Relaxed structures from a DFT study of Sc on W's site at the 1/2⟨111⟩ edge dislocation in W (Im-3m)

They can include metastable forms and reference structures, such as a clean host or a free molecule. Learned potentials proposed many of the starting structures, and made any amorphous part.

The defect in the dipole's cell (ScW608), relaxed in PBEsol with the first 431 atoms held:
609
Lattice="39.8148 0 0 0.4843 31.2347 -2.5757 0 0 7.7272" pbc="T T T"
W 19.298 15.622 -1.289
W 0.711 15.689 -1.291
W 3.355 15.82 -1.294
W 16.659 15.759 -1.286
W 6.01 15.929 -1.294
W 14.012 15.882 -1.284
W 8.679 15.984 -1.291
W 11.351 15.967 -1.287
W 0.592 20.234 -1.29
W 3.272 20.339 -1.292
W 16.762 20.297 -1.286
W 5.967 20.417 -1.292
W 11.377 20.444 -1.288
W 14.076 20.389 -1.286
W 8.672 20.455 -1.29
W 0.388 24.712 -1.285
W 3.152 24.807 -1.289
W 16.925 24.777 -1.291
W 5.909 24.88 -1.291
W 8.663 24.918 -1.29
W 11.415 24.911 -1.289
W 14.168 24.861 -1.289
W 40.011 29.091 -1.287
W 3.028 29.21 -1.289
W 17.08 29.177 -1.29
W 5.849 29.31 -1.29
W 14.257 29.289 -1.29
W 8.653 29.368 -1.291
W 11.45 29.361 -1.29
W 5.374 9.097 -0.057
W 7.901 9.272 -0.063
W 0.574 0.068 -0.001
W 17.627 0.074 -0.002
W 3.426 0.197 -0.001
W 14.772 0.211 -0.003
W 6.273 0.311 -0.003
W 11.928 0.324 0
W 9.102 0.365 -0.002
W 26.237 4.12 -0.001
W 29.012 4.095 0
W 31.789 4.123 0.001
W 23.455 4.192 0
W 34.573 4.195 0
W 20.657 4.295 0.002
W 37.372 4.295 -0.003
W 0.37 4.408 -0.006
W 17.84 4.415 0.005
W 3.21 4.536 -0.01
W 14.991 4.553 0.006
W 6.105 4.687 -0.01
W 12.079 4.715 -0.001
W 9.093 4.819 0
W 23.569 8.638 -0.002
W 26.292 8.576 -0.002
W 29.019 8.553 -0.001
W 31.748 8.574 0.001
W 34.474 8.634 0.002
W 20.855 8.729 0.001
W 37.193 8.722 -0.002
W 18.154 8.838 0.008
W 39.901 8.827 -0.008
W 2.76 8.949 -0.023
W 15.489 8.968 0.026
W 10.375 9.293 0.041
W 29.024 13.022 -0.001
W 31.713 13.048 0.002
W 23.664 13.137 -0.005
W 26.338 13.055 -0.004
W 34.39 13.124 0.003
W 37.052 13.234 0.002
W 21.007 13.252 -0.003
W 18.364 13.384 -0.001
W 39.701 13.363 0
W 2.523 13.502 -0.004
W 15.731 13.528 0.002
W 5.157 13.643 -0.005
W 7.801 13.742 -0.004
W 13.098 13.666 0.002
W 10.452 13.753 0
W 18.472 17.949 0.001
W 39.592 17.923 -0.003
W 2.43 18.047 -0.005
W 5.097 18.148 -0.005
W 15.82 18.071 0.002
W 7.779 18.21 -0.003
W 10.468 18.217 0
W 13.151 18.166 0.002
W 39.41 22.452 0.003
W 2.308 22.552 -0.002
W 5.031 22.632 -0.004
W 15.933 22.578 -0.001
W 7.758 22.681 -0.003
W 10.486 22.687 -0.001
W 13.212 22.651 0
W 39.164 26.873 0.003
W 2.158 26.983 0
W 16.072 27.02 -0.002
W 4.952 27.076 -0.002
W 7.733 27.134 -0.003
W 10.508 27.145 -0.002
W 13.285 27.104 -0.001
W 38.972 31.217 -0.001
W 12.895 9.13 0.063
W 7.845 6.914 1.249
W 36.509 2.071 1.286
W 19.623 2.152 1.289
W 39.346 2.193 1.285
W 2.385 2.325 1.284
W 16.77 2.29 1.288
W 13.895 2.44 1.286
W 5.261 2.468 1.286
W 8.141 2.579 1.282
W 11.014 2.568 1.288
W 28.098 6.325 1.287
W 30.85 6.332 1.288
W 22.591 6.436 1.289
W 25.346 6.362 1.287
W 33.605 6.383 1.288
W 19.829 6.534 1.292
W 36.365 6.465 1.286
W 17.058 6.646 1.3
W 39.13 6.564 1.281
W 2.091 6.674 1.271
W 4.908 6.789 1.259
W 14.248 6.765 1.31
W 11.331 6.902 1.325
W 25.418 10.831 1.284
W 28.12 10.79 1.286
W 30.826 10.796 1.288
W 33.528 10.847 1.29
W 22.728 10.913 1.284
W 36.219 10.936 1.29
W 20.054 11.022 1.287
W 38.894 11.047 1.287
W 17.401 11.149 1.293
W 1.731 11.175 1.279
W 4.355 11.326 1.27
W 14.775 11.3 1.302
W 6.958 11.479 1.267
W 9.565 11.543 1.288
W 12.173 11.461 1.306
W 36.124 15.464 1.291
W 20.178 15.576 1.285
W 38.766 15.598 1.287
W 1.592 15.734 1.284
W 17.539 15.714 1.289
W 14.896 15.844 1.292
W 4.239 15.86 1.281
W 12.24 15.945 1.29
W 6.899 15.955 1.283
W 9.57 15.986 1.287
W 1.483 20.271 1.284
W 17.653 20.261 1.288
W 4.169 20.369 1.283
W 6.868 20.435 1.285
W 12.278 20.431 1.289
W 14.973 20.361 1.29
W 9.574 20.457 1.287
W 1.309 24.746 1.289
W 4.072 24.835 1.286
W 15.086 24.836 1.286
W 6.828 24.898 1.285
W 9.58 24.921 1.286
W 12.332 24.899 1.287
W 1.141 29.131 1.288
W 18.025 29.135 1.285
W 3.97 29.246 1.286
W 6.786 29.336 1.285
W 12.383 29.343 1.285
W 15.196 29.255 1.286
W 9.586 29.374 1.285
W 3.644 8.994 2.544
W 6.228 9.16 2.504
W 8.746 9.3 2.54
W 18.579 0.028 2.575
W 1.525 0.112 2.575
W 4.377 0.238 2.574
W 15.724 0.166 2.573
W 7.218 0.338 2.571
W 12.874 0.291 2.574
W 10.042 0.362 2.574
W 27.163 4.106 2.575
W 29.937 4.099 2.576
W 32.716 4.143 2.576
W 24.384 4.164 2.575
W 35.505 4.226 2.575
W 21.591 4.258 2.577
W 38.308 4.331 2.572
W 1.313 4.449 2.568
W 18.781 4.373 2.579
W 15.946 4.505 2.583
W 4.167 4.583 2.566
W 7.089 4.737 2.574
W 13.058 4.661 2.581
W 10.076 4.81 2.566
W 24.476 8.614 2.573
W 27.2 8.563 2.574
W 29.928 8.555 2.576
W 32.656 8.59 2.577
W 21.758 8.696 2.575
W 35.381 8.661 2.577
W 19.052 8.8 2.581
W 38.098 8.755 2.572
W 0.982 8.865 2.564
W 16.375 8.921 2.593
W 13.754 9.07 2.625
W 11.222 9.255 2.642
W 27.232 13.038 2.573
W 29.921 13.024 2.576
W 24.554 13.105 2.571
W 32.607 13.068 2.578
W 21.891 13.211 2.572
W 35.28 13.158 2.579
W 19.244 13.339 2.574
W 37.936 13.276 2.577
W 0.766 13.408 2.574
W 16.608 13.479 2.577
W 3.401 13.55 2.571
W 13.976 13.623 2.578
W 6.037 13.683 2.571
W 11.336 13.732 2.577
W 8.685 13.758 2.573
W 37.831 17.834 2.575
W 19.353 17.905 2.576
W 0.66 17.966 2.572
W 16.705 18.033 2.577
W 3.317 18.084 2.57
W 14.043 18.138 2.578
W 5.99 18.174 2.571
W 8.675 18.219 2.573
W 11.364 18.205 2.576
W 0.498 22.487 2.577
W 16.838 22.548 2.574
W 3.215 22.581 2.572
W 14.12 22.63 2.576
W 5.939 22.653 2.572
W 8.667 22.688 2.573
W 11.395 22.68 2.575
W 40.102 26.911 2.577
W 3.09 27.016 2.574
W 17.005 26.986 2.572
W 5.88 27.1 2.573
W 8.658 27.144 2.573
W 11.433 27.137 2.574
W 14.212 27.08 2.574
W 37.07 31.13 2.574
W 20.015 31.216 2.575
W 3.022 6.712 3.841
W 5.87 6.835 3.829
W 5.223 11.382 3.842
W 7.826 11.514 3.846
W 34.625 1.996 3.863
W 20.57 2.109 3.864
W 37.454 2.111 3.861
W 0.48 2.236 3.86
W 17.724 2.243 3.864
W 3.342 2.372 3.86
W 14.856 2.39 3.862
W 6.223 2.512 3.862
W 11.973 2.532 3.86
W 9.099 2.584 3.859
W 26.263 6.345 3.862
W 29.015 6.322 3.863
W 31.768 6.345 3.864
W 23.51 6.408 3.863
W 34.524 6.407 3.863
W 20.75 6.499 3.866
W 37.286 6.497 3.86
W 0.238 6.599 3.854
W 17.984 6.607 3.872
W 15.193 6.724 3.884
W 8.96 6.919 3.85
W 12.319 6.864 3.899
W 26.318 10.813 3.861
W 29.022 10.786 3.862
W 31.728 10.808 3.864
W 23.624 10.882 3.859
W 34.427 10.874 3.866
W 20.943 10.983 3.861
W 37.113 10.971 3.865
W 18.283 11.105 3.866
W 39.78 11.088 3.86
W 2.609 11.222 3.852
W 15.648 11.246 3.874
W 13.041 11.413 3.883
W 10.437 11.53 3.874
W 21.058 15.53 3.86
W 37.005 15.508 3.865
W 39.646 15.643 3.862
W 18.419 15.668 3.863
W 2.473 15.778 3.858
W 15.778 15.802 3.867
W 5.124 15.897 3.857
W 13.127 15.916 3.867
W 7.788 15.974 3.86
W 10.46 15.981 3.864
W 39.518 20.195 3.863
W 2.377 20.306 3.859
W 15.868 20.331 3.865
W 5.068 20.395 3.859
W 7.77 20.447 3.861
W 13.178 20.412 3.865
W 10.476 20.453 3.863
W 2.231 24.778 3.863
W 16.005 24.808 3.861
W 4.99 24.859 3.861
W 7.746 24.911 3.861
W 10.498 24.919 3.862
W 13.25 24.882 3.862
W 39.063 29.049 3.864
W 2.086 29.171 3.863
W 16.137 29.217 3.861
W 4.91 29.28 3.861
W 13.319 29.319 3.861
W 7.72 29.356 3.861
W 10.518 29.371 3.861
W 16.676 0.12 5.149
W 5.325 0.277 5.149
W 13.822 0.253 5.149
W 8.161 0.356 5.148
W 36.438 4.259 5.149
W 39.246 4.369 5.146
W 2.259 4.491 5.142
W 5.133 4.634 5.141
W 11.078 4.768 5.137
W 25.384 8.593 5.149
W 39.001 8.79 5.146
W 1.873 8.905 5.135
W 4.513 9.043 5.108
W 7.064 9.223 5.073
W 28.128 13.027 5.149
W 25.445 13.078 5.147
W 22.777 13.173 5.147
W 20.125 13.295 5.148
W 1.645 13.455 5.149
W 4.278 13.598 5.146
W 6.918 13.717 5.147
W 38.711 17.879 5.149
W 1.544 18.008 5.147
W 4.206 18.118 5.146
W 6.884 18.195 5.147
W 17.742 22.515 5.148
W 4.122 22.608 5.147
W 6.848 22.669 5.148
W 6.806 27.119 5.148
W 9.583 27.148 5.149
W 15.141 27.052 5.149
W 39.438 0.025 5.15
W 2.475 0.155 5.151
W 10.984 0.347 5.151
W 25.311 4.14 5.151
W 28.088 4.098 5.151
W 30.863 4.108 5.152
W 22.524 4.224 5.152
W 33.644 4.167 5.151
W 19.72 4.334 5.154
W 16.896 4.459 5.158
W 14.028 4.606 5.156
W 8.095 4.783 5.159
W 28.11 8.556 5.15
W 30.838 8.562 5.152
W 33.565 8.611 5.153
W 22.663 8.666 5.15
W 36.287 8.69 5.151
W 19.952 8.763 5.154
W 17.263 8.878 5.163
W 14.616 9.017 5.187
W 12.057 9.2 5.225
W 9.556 9.3 5.156
W 30.817 13.033 5.152
W 33.499 13.094 5.154
W 36.167 13.195 5.154
W 38.819 13.319 5.152
W 17.486 13.431 5.151
W 14.854 13.577 5.154
W 12.218 13.703 5.154
W 9.568 13.762 5.15
W 17.589 17.992 5.153
W 14.932 18.106 5.154
W 9.572 18.221 5.15
W 12.259 18.189 5.153
W 1.403 22.52 5.151
W 15.027 22.606 5.151
W 9.577 22.69 5.15
W 12.304 22.668 5.151
W 1.223 26.947 5.152
W 4.022 27.047 5.15
W 12.358 27.123 5.15
W 38.021 31.173 5.15
W 35.567 2.032 6.438
W 21.515 2.067 6.44
W 18.675 2.197 6.44
W 38.399 2.151 6.436
W 1.431 2.28 6.436
W 15.814 2.339 6.439
W 4.301 2.42 6.437
W 12.933 2.49 6.436
W 7.182 2.55 6.436
W 10.057 2.582 6.439
W 27.181 6.332 6.438
W 29.933 6.325 6.439
W 24.428 6.383 6.439
W 32.686 6.362 6.44
W 35.444 6.435 6.438
W 21.671 6.467 6.441
W 38.208 6.53 6.435
W 1.163 6.636 6.426
W 18.907 6.569 6.446
W 3.961 6.749 6.413
W 6.849 6.882 6.393
W 27.219 10.799 6.437
W 29.924 10.788 6.439
W 32.629 10.825 6.441
W 21.835 10.947 6.436
W 24.52 10.855 6.435
W 35.324 10.903 6.442
W 38.005 11.008 6.439
W 0.849 11.131 6.433
W 19.167 11.063 6.44
W 16.523 11.196 6.447
W 3.483 11.273 6.424
W 6.089 11.435 6.417
W 8.694 11.537 6.429
W 35.241 15.422 6.443
W 21.938 15.485 6.435
W 37.886 15.553 6.44
W 16.128 6.685 6.456
W 13.293 6.811 6.466
W 10.273 6.922 6.451
W 13.906 11.357 6.457
W 11.304 11.501 6.455
W 27.273 19.714 -1.304
W 29.899 19.692 -1.276
W 32.497 19.821 -1.267
W 24.677 19.876 -1.309
W 22.066 20.043 -1.299
W 35.107 19.975 -1.276
W 37.744 20.111 -1.284
W 19.426 20.18 -1.29
Sc 28.52 24.279 -1.287
W 25.281 24.422 -1.321
W 34.652 24.497 -1.262
W 22.468 24.558 -1.307
W 37.439 24.605 -1.277
W 19.686 24.675 -1.296
W 28.55 28.663 -1.287
W 31.437 28.71 -1.277
W 25.662 28.75 -1.296
W 34.311 28.836 -1.283
W 22.784 28.902 -1.291
W 19.921 29.047 -1.291
W 37.171 28.966 -1.285
W 31.819 24.379 -1.244
W 26.514 22.027 -0.068
W 26.374 17.528 -0.003
W 29.026 17.471 0
W 31.679 17.527 0.003
W 34.316 17.649 0.004
W 23.737 17.66 -0.005
W 21.107 17.81 -0.002
W 36.95 17.789 0.001
W 28.999 21.874 0.026
W 23.963 22.218 -0.036
W 34.067 22.206 0.037
W 36.719 22.337 0.013
W 21.326 22.364 -0.014
W 18.642 22.481 -0.004
W 27.515 26.512 0.035
W 30.552 26.471 0.006
W 24.567 26.632 -0.011
W 33.498 26.63 0.016
W 21.7 26.784 -0.009
W 36.348 26.755 0.01
W 18.875 26.911 -0.004
W 27.614 30.89 -0.002
W 30.439 30.889 0.003
W 24.778 30.985 0.001
W 33.278 30.975 0
W 21.921 31.122 0
W 36.125 31.092 -0.001
W 31.495 22.052 0.067
W 26.272 24.379 1.248
W 25.277 1.923 1.288
W 28.077 1.871 1.288
W 30.876 1.89 1.289
W 22.46 2.025 1.288
W 33.685 1.965 1.289
W 25.467 15.322 1.282
W 28.136 15.257 1.285
W 30.809 15.268 1.291
W 33.473 15.348 1.293
W 22.816 15.438 1.282
W 28.151 19.692 1.281
W 30.768 19.726 1.306
W 25.544 19.817 1.266
W 33.364 19.875 1.306
W 22.939 19.991 1.274
W 35.984 20.022 1.297
W 20.309 20.137 1.283
W 38.629 20.154 1.289
W 32.768 24.423 1.324
W 23.397 24.516 1.27
W 35.588 24.531 1.307
W 20.61 24.637 1.276
W 38.361 24.641 1.296
W 17.845 24.745 1.284
W 26.631 28.694 1.282
W 29.517 28.659 1.299
W 32.391 28.747 1.293
W 23.742 28.851 1.284
W 35.269 28.881 1.292
W 20.872 29.001 1.285
W 38.119 29.008 1.29
W 29.82 24.291 1.382
W 27.351 21.963 2.503
W 24.826 22.164 2.527
W 27.257 17.498 2.574
W 29.911 17.479 2.576
W 24.613 17.61 2.57
W 32.559 17.563 2.58
W 35.194 17.697 2.579
W 21.985 17.762 2.572
W 29.83 21.931 2.636
W 32.347 22.104 2.634
W 22.212 22.319 2.557
W 34.947 22.252 2.601
W 19.541 22.444 2.569
W 37.612 22.375 2.585
W 28.545 26.408 2.577
W 31.561 26.531 2.584
W 25.532 26.576 2.571
W 22.649 26.738 2.566
W 34.452 26.673 2.589
W 37.291 26.795 2.583
W 19.814 26.87 2.57
W 28.556 30.874 2.576
W 31.385 30.916 2.577
W 25.722 30.952 2.575
W 34.225 31.011 2.576
W 22.873 31.075 2.576
W 26.404 19.761 3.842
W 23.81 19.937 3.846
W 27.254 24.308 3.776
W 24.34 24.475 3.836
W 26.213 1.899 3.864
W 29.008 1.871 3.864
W 31.81 1.909 3.865
W 23.399 1.989 3.863
W 26.355 15.293 3.859
W 29.027 15.252 3.863
W 31.699 15.289 3.867
W 23.698 15.396 3.857
W 34.358 15.385 3.868
W 29.021 19.686 3.867
W 31.631 19.769 3.885
W 34.234 19.925 3.879
W 21.188 20.092 3.856
W 36.862 20.068 3.87
W 18.54 20.222 3.863
W 30.816 24.347 3.914
W 33.717 24.459 3.889
W 21.534 24.596 3.85
W 36.514 24.568 3.879
W 18.766 24.711 3.857
W 39.283 24.676 3.868
W 27.583 28.672 3.855
W 30.469 28.665 3.873
W 24.707 28.797 3.859
W 33.354 28.792 3.869
W 36.22 28.923 3.868
W 21.825 28.954 3.86
W 18.973 29.091 3.861
W 28.141 17.478 5.15
W 25.491 17.565 5.146
W 22.86 17.71 5.147
W 28.188 21.88 5.104
W 25.687 22.109 5.09
W 23.098 22.27 5.122
W 20.436 22.405 5.142
W 26.538 26.503 5.148
W 29.572 26.493 5.12
W 23.601 26.691 5.139
W 20.756 26.828 5.144
W 17.939 26.949 5.148
W 26.671 30.914 5.149
W 30.795 17.499 5.152
W 33.438 17.605 5.155
W 36.072 17.742 5.153
W 20.229 17.858 5.151
W 30.666 21.987 5.218
W 33.207 22.155 5.197
W 35.83 22.295 5.17
W 38.51 22.413 5.158
W 32.53 26.578 5.167
W 35.403 26.714 5.164
W 38.23 26.834 5.157
W 29.497 30.878 5.154
W 32.327 30.938 5.152
W 23.824 31.03 5.152
W 35.175 31.052 5.151
W 20.969 31.169 5.152
W 27.147 1.882 6.44
W 29.942 1.877 6.44
W 32.749 1.937 6.441
W 24.341 1.952 6.439
W 27.245 15.271 6.436
W 29.919 15.256 6.441
W 32.587 15.316 6.444
W 24.582 15.357 6.433
